{"formula": "TiZr3S6Se2", "sg": "R-3m", "xc": "LAK", "remark": "doubtful: it includes the strain energy of another functional's geometry", "formation energy [eV atom⁻¹]": -1.65}